First-principles data

DFT (r2SCAN) run on amorphous InGaZnO_x (In/Ga/Zn molar ratio 3/1/1), Zn atom (bonded to 5 O; 2.32 Å from the defect) at an O vacancy holding one H (charge +1; as H on metal; the missing O was bonded to 2 In, 1 Ga and 1 Zn; nearest metals Ga at 1.8 Å, Zn at 2.3 Å, In at 2.6 Å, In at 2.9 Å and In at 3.1 Å) (remark: not checked against measurements; a learned potential made the glass; without the cell's charged background, about 0.2 eV higher per unit of positive charge; with the core hole its sign may differ) finished: Zn 1s BE shift (initial state only) vs. mean Zn BE of the defect-free film = 0.29 eV, ΔEB(Zn 1s, initial state) with respect to the same site in the defect-free cell = 0.24 eV
r2SCAN-D4/SMD//B3LYP-D4 run on Si(OH)₃-OSi(CH₃)₃ cluster (model of a silylated oxide or low-k film) undergoing Si-O bond scission by H₃O⁺ acid hydrolysis in water, 3 further explicit waters, etchant at 1 mol/L, associative path (remark: this method missed its lab check; probably too high, as the hydronium must stay beside the bond) finished: reactant-complex free energy at 25 °C, referenced to the free reactants = 23.1 kJ/mol, G_rel of the intermediate (adduct, 25 °C, separated reactants as reference) = 85.4 kJ/mol, Gibbs energy of the Si–O cleavage/H-transfer transition state TS2 at 25 °C relative to the reactants at infinite separation = 82.9 kJ/mol, ΔGPC relative to isolated reactants (T = 25 °C) = 41.3 kJ/mol
hybrid DFT (HSE06) run on β-gallium oxide, complex formed by magnesium incorporated on the gallium sublattice and a missing gallium atom (Mg_Ga–v_Ga), on the Ga site with 4 O neighbours at a mean 1.84 Å and the Ga site with 6 O neighbours at a mean 2.00 Å, net spin 1 μB at charge +1 and 2 μB at charge 0, in a metastable form at charge +1 and 0 (remark: the same atoms are lower as another defect; may be a broken-symmetry spin state; one charge is never the lowest (negative U); the pair isn't bound at some charges; the carrier changes its orbital on the way; the host also self-traps holes; such barriers missed their lab check, and real ones can be far lower) finished: non-radiative hole-capture barrier by Marcus theory, starting from charge state 0 = 0.00 eV
transition-state theory on r2SCAN+rVV10 run on adsorbed Mn monomer on compressively strained Ag(111) (3%, biaxial) (remark: not checked against measurements; only a scale, as the barrier is under 3 kT) finished: hop frequency per pathway in the easiest direction at 25 °C = 3.5e+11 s⁻¹, hop frequency per pathway in the easiest direction at 100 °C = 4.7e+11 s⁻¹, hop frequency per pathway in the easiest direction at 250 °C = 6.6e+11 s⁻¹, hop frequency per pathway in the easiest direction at 400 °C = 8e+11 s⁻¹
DFT (r2SCAN) run on amorphous In-Ga oxide (In:Ga = 2:1), Ga atom (bonded to 4 O; 3.94 Å from the defect) at an O vacancy holding one H (charge +1; as H on metal; the missing O was bonded to 1 In and 2 Ga; nearest metals Ga at 1.8 Å, Ga at 2.0 Å, In at 2.6 Å, In at 3.3 Å and In at 3.3 Å) (remark: not checked against measurements; a learned potential made the glass; without the cell's charged background, about 0.2 eV higher per unit of positive charge; with the core hole its sign may differ) finished: Ga 1s BE shift (initial state only) vs. mean Ga BE of the defect-free film = -0.01 eV, ΔEB(Ga 1s, initial state) with respect to the same site in the defect-free cell = -0.04 eV
harmonic transition-state theory on RPBE//rev-vdW-DF2 run on surface reaction HCHO_ads → CH₂_ads + O_ads on Mo(110) with 12.5 × 10¹⁴ cm⁻² of preadsorbed CO, 1.12 nm² cell (remark: any barrier to entering the layer is left out) finished: log₁₀ of the reaction probability per gas-surface collision at 300 °C, without blocking by the layer = -19.6
HISS run on alpha-alumina, carbon incorporated on the oxygen sublattice (C_O), net spin 0 μB at charge +6 and 1 μB at charge +5, in a metastable form at charge +6 (remark: it has rearranged away from the named sites; one charge is never the lowest (negative U); the same atoms are lower as another defect; an unsure charge correction) finished: ΔQ (+6/+5) = 1.96 amu^½ Å, peak atomic displacement for the +6/+5 charge-state pair = 0.29 Å
ωB97M-V//ωB97X-D3(BJ) run on gas-phase dissociation MgCp(OSiMe3)⁺ (rearranged) → Mg(OSiMe3) + Cp⁺ (remark: not checked against measurements) finished: energy change on dissociation at 0 K = 3.37 eV
ωB97M-V/C-PCM//B3LYP-D4 run on Si(OH)₃–OSi(OSiH₃)₃ + H₃O⁺(aq) (Si–O acid hydrolysis, SiO₂ cluster model), 3 further explicit waters, etchant at 1 mol/L, associative path (remark: this method missed its lab check; probably too high, as the hydronium must stay beside the bond) finished: activation free energy at 25 °C (largest rise from the reactants or any earlier minimum) = 89.2 kJ/mol, log₁₀(k_TST/s⁻¹) per bond (25 °C, [etchant] = 1 M) = -2.8
RPBE//rev-vdW-DF2 run on surface step MoF₆* + SiH₃* → MoF₅* + SiH₃F* on the silicon-terminated (110) face of Mo₅Si₃ (remark: this method puts whole depositions too far uphill) finished: surface reaction energy ΔE, each adsorbate in its own cell = -0.71 eV
ωB97X-D3(BJ) run on gaseous SiH2ClSCH3 finished: μ = 1.53 D
DFT-PBEsol run on (Al, Mo)-codoped t-HfO₂ (P42/nmc) with dopants on 6.25% and 3.12% of cation sites, respectively, stress-free, one quasi-random Hf29Al2MoO64 cell (remark: not checked against measurements; the tetragonal cell is distorted, and is tetragonal only on average) finished: shortest lattice parameter of the pseudocubic cell = 5.036 Å, intermediate edge length of the pseudocubic cell = 5.060 Å, longest pseudocubic lattice parameter = 5.224 Å
HSE06-D3(BJ)//r2SCAN+rVV10 run on hydroxylated monoclinic ZrO₂(-111) with 2.3 terminal OH, 2.3 bridging OH and 2.3 H₂O per nm², etch step *Zr + *OH + HF(g) + H2O(g) → *Zr-F + H2O(g) + H2O(g) (HF turning OH into H2O, with H2O as the proton's relay), 1.33 nm² cell (remark: not checked against measurements; a better way to the gas may need less; no saddle was found; the barrier from the intact adsorbed state is unknown) finished: overall activation barrier including desorption (largest uphill energy difference from any state to a later one) = 1.80 eV
harmonic transition-state theory on optB88-vdW//rev-vdW-DF2 run on elementary step CH₃F* → CH₃* + F* at the Hf/N-terminated (100) surface of HfN (remark: the same calculation in rev-vdW-DF2 missed its lab check on barriers; a structure isn't fully relaxed) finished: log10 of the forward rate constant in s⁻¹ at 200 °C = 11.1, log10 of the forward rate constant in s⁻¹ at 300 °C = 11.5, log10 of the forward rate constant in s⁻¹ at 400 °C = 11.8, log10 kb (s⁻¹ per site, unit coverages) at 300 °C = -18.2, log10 of the reaction probability per incident gas molecule at 300 °C = -0.1
DD-r2SCAN run on rutile titanium dioxide (P4₂/mnm, tetragonal), gallium incorporated on the titanium sublattice (Ga_Ti), net spin 1 μB at charge 0 and 0 μB at charge -1 (remark: depends on the cell's size; the host also self-traps holes; such values missed their lab check) finished: optical ionization energy (vertical) for hole detrapping from charge 0 = 1.78 eV
DFT (r2SCAN) run on zincite (zinc oxide), complex formed by copper incorporated on the zinc sublattice and silicon incorporated on the zinc sublattice (Cu_Zn–Si_Zn), charge +2, C1 symmetry, local vibrational mode: the 3rd highest of 4, mainly a stretch of O-Si (remark: its lab check passed, but had no case like this) finished: harmonic vibrational frequency = 811 1/cm, harmonic vibrational frequency with silicon-30 substituted for the defect's silicon-28 atom = 799 1/cm, harmonic wavenumber after ¹⁶O → ¹⁸O isotopic substitution of one oxygen atom 1.67 Å from the defect's silicon = 800 1/cm
DFT (r2SCAN) run on InSb (F-43m) with Se replacing 6.25% of the Sb atoms (9.0×10²⁰ cm⁻³), periodic array of neutral dopants, at the undoped r2SCAN+rVV10 lattice (remark: the same calculation in HSE06 missed its lab check) finished: SOC-induced change in the optical effective mass (undoped host, rigid-band approximation, same electron concentration) = 1 %
r2SCAN molecular dynamics run on (2×1)-reconstructed Si₀.₅Ge₀.₅(100) surface with every dimer atom capped by a single Cl, one impact of a neutral 15 eV Ar atom, incident along the normal, aimed at a point 0.1 Å from the highest atom, which is Cl, on a line that passes 0.10 Å from Cl 2.0 Å above the top and 0.75 Å from Ge at the top, slab at 0 K (remark: not checked against measurements; one trajectory, not a mean) finished: number of broken bonds remaining in the slab = 0.00
B3LYP-D4/C-PCM run on the third transition state in the aqueous cleavage of the Si-N bond of Si(NH2)(OH)2-N(SiH3)2 (a cluster model of silicon nitride) by F⁻ with NH4⁺, 3 further explicit waters, etchant at 1 mol/L, its parts already together, associative path; at this point: H transfer finished: Si(central)–N(leaving) bond length = 1.945 Å, magnitude of the imaginary wavenumber = 1138 1/cm
LAK on r2SCAN geometries run on amorphous gallium-zinc oxide (5:1 Ga:Zn), Zn atom (bonded to 4 O at 1.97 to 2.09 Å), defect-free, quenched sample 8 (remark: such values missed their lab check; a learned potential made the glass) finished: ⁶⁷Zn NQCC (C_Q) = 23.7 MHz
r2SCAN+rVV10//rev-vdW-DF2 run on the reaction SiH4* → SiH3* + H* on Ru(10-15) precovered with 8.9 O per nm², 1.35 nm² cell (remark: the same calculation in rev-vdW-DF2 missed its lab check on clean surfaces' barriers; the layer rearranges into a higher form than its reference, and a lower one may exist; the search may have missed a lower arrangement of the layer; the saddle is mainly another motion than the bond's breaking) finished: transition-state energy relative to the separately adsorbed products = 1.20 eV, transition-state energy relative to the gas-phase reactant = -1.28 eV
rev-vdW-DF2 with HSE06 band edges run on MgZn₃Se₄ (P-43m, cubic), tantalum incorporated on the magnesium sublattice (Ta_Mg), an ordered alloy, with the pure elements as reservoirs (remark: not checked against measurements) finished: defect formation energy with EF halfway between the VBM and CBM = 3.56 eV, defect charge state q (EF at midgap) = 1 e
r2SCAN on HSE06 geometries run on h-boron nitride (P6₃/mmc, hexagonal), complex formed by beryllium incorporated on the boron sublattice and carbon incorporated on the nitrogen sublattice (Be_B–C_N), at the measured lattice, charge 0, spin 1, about C2v symmetry, nucleus: Be with 2 N at 1.51 Å and 1 C at 1.76 Å, part of the defect, 1.76 Å from the atom with the most spin (remark: the ground state is unsure) finished: ⁹Be isotropic hyperfine interaction constant a = -3.90 MHz, ⁹Be dipolar HFC constant A_dip (A∥ = A_iso + 2A_dip) = -2.95 MHz, ⁹Be nuclear quadrupolar coupling constant CQ = -2.57 MHz, integrated spin magnetization in the atom's Voronoi volume = 0.169 electrons
HSE06 on r2SCAN geometries run on GaP (F-43m), C on P's site at the P core of the Lomer edge dislocation, Burgers vector 1/2⟨110⟩, line along ⟨110⟩, glide plane (001), core structure: 5/7 ring, one defect per 15.4 Å of line (remark: the same calculation in r2SCAN missed its lab check in Si; includes the potential of a charged line, which depends on the cell; the crystal between the cell's cores is strongly sheared) finished: binding energy to the dislocation in charge state -1 (positive = attractive) = 1.32 eV